compound & space group & system & theory & remark & γ_surf [J m⁻²] \\
\hline
S3 Si1 Y4 (0 0 1) surface & #139 & - & r²SCAN+rVV10 & - & 0.94 \\
Cu1 Ga1 Hf1 (10-12) surface & #194 & - & r2SCAN meta-GGA & - & 1.68 \\
Nb2Sb4O15 & P21 & (001) surface & r2SCAN meta-GGA & - & 0.51 \\
In1 Se1 Te2 (1 0 -1) surface & #11 & - & r²SCAN+rVV10 & - & 0.31 \\
N1 Sc4 (0 2 1) surface & #15 & - & r²SCAN+rVV10 & - & 1.57 \\
orthorhombic nickel orthoarsenate (1 3 0) surface & - & - & r2SCAN meta-GGA & - & 1.17 \\
β-PdBi (2 2 1) surface & - & - & r2SCAN meta-GGA & - & 0.64 \\
Pt2Mo-type VNi₂ (0 0 1) surface & #71 & no spin & r²SCAN+rVV10 & - & 3.37 \\
As2 Ga3 Li1 Te2 (0 0 1) surface & #115 & - & r2SCAN meta-GGA & - & 0.40 \\
Li1 Mn1 Ni1 O4 (1 1 0) surface & #74 & - & r2SCAN meta-GGA & - & 1.19 \\
Ga1 Mg3 Rh3 (3 1 0) surface & #65 & - & DFT-LDA & - & 1.68 \\
Cu2ZnIn2S5 & C2221 & (041) surface & r2SCAN meta-GGA & - & 0.55 \\
Sc3 Sn7 (1 3 0) surface & #65 & - & r2SCAN meta-GGA & - & 0.68 \\
Au2 K1 Zn2 (1 0 1) surface & #139 & - & r²SCAN+rVV10 & - & 0.72 \\
S2 Sb5 Se5 (1 0 -1) surface & #12 & - & r2SCAN meta-GGA & - & 0.06 \\
L12 MgPt₃ (2 2 1) surface & - & - & r2SCAN meta-GGA & - & 1.80 \\
Al1 Co2 Hf1 (1 1 1) surface & #225 & - & r2SCAN meta-GGA & - & 2.71 \\
Co2 Hf2 Zn1 (0 1 1) surface & #71 & - & r2SCAN meta-GGA & - & 2.19 \\
Al1 Ge1 Ti1 (1 1 1) surface & #63 & - & r2SCAN meta-GGA & - & 1.42 \\
As1 Cu8 (1 5 0) surface & #63 & - & r2SCAN meta-GGA & - & 1.15 \\
Ca1 Ge4 Ni6 (30-31) surface & #187 & no spin & r2SCAN meta-GGA & - & 1.42 \\
Mg2Ge2As3P & C2 & (31-1) surface & r²SCAN+rVV10 & may be polar & 0.90 \\
Ba2CuO2I & P21/m & (001) surface & r2SCAN meta-GGA & - & 0.32 \\
Ba8Ga8O19 & C2/m & (13-1) surface & r2SCAN meta-GGA & perhaps lowered by a distortion & 0.78 \\